When α-SrSiO₃ (-1.5% equibiaxial strain in (010)) is calculated with GGA-PBEsol, the average electron effective mass is 0.46 mₑ.
When CuNiZrSi₂ (I4̄m2) is calculated with SevenNet-0 (machine-learned potential), the c44 is 47.90 GPa, the Poisson's ratio (Hill) is 0.372, the polycrystalline longitudinal sound velocity is 5.646 km/s, the S-wave velocity of the polycrystalline material is 2.547 km/s and the Θ_D (elastic) is 352.9 K.
We ran r²SCAN+D3(BJ) on C₁₄H₁₂Cl₆Si₂ (P1̄) (at a pressure of 1.5 GPa) and found that its average electron effective mass is 1.87 mₑ.
We ran MACE-MPA-0 (machine-learned potential) on In₂Sc₄BN₇ (I4mm) and found that its cell volume per atom is 11.7 Å^3/atom.
When Ga₂SiGeO₆ (P31m) (at a pressure of 9 GPa) is calculated with GGA-PBEsol, the hole conductivity effective mass (directional harmonic mean) is 0.926 mₑ.
We ran GGA-PBEsol on SnAl₄SiSe₂ (I4̄) and found that its calculated energy band gap is 0.82 eV.
We ran BEEF-vdW on Al₃GaSbPAs₂ (Imm2) (Imm2 configuration, 50% heteroatomic pairs) (remark: doubtful: it includes the strain energy of another functional's geometry) and found that its total energy with respect to the Amm2-ordered phase is 15.17 meV per atom.
When C10H6N4O4 (Fmmm) is calculated with r²SCAN+D3(BJ), the calculated direct gap E_g,dir is 2.186 eV.
When CoIr₅ (Amm2) (↑↑↓↓ spin order) is calculated with GGA-PBEsol, the density of states N(E) averaged over approximately E_F ± 0.4 eV is 1.291 states/eV per atom and the max. atomic spin moment m_s is 1.100 μ_B.
When Ti₂CSi MAX phase is calculated with DFT-LDA, the cell volume per atom is 12.3 Å^3/atom.
When ordered Sn₀.₄Ge₀.₆Se (Immm) (-1.5% equibiaxial strain in (001)) is calculated with PET-MAD-S 1.6 (machine-learned potential), the elastic strain energy is 3.738 meV per atom and the direction-averaged in-plane stress σ_ip (positive for tension) is -1.627 GPa.
When Mo₅Ge₃ (I4/mcm) (uniaxially strained by -0.75% along [110]) is calculated with r²SCAN, the ⟨ε_⊥⟩ is 0.218 %.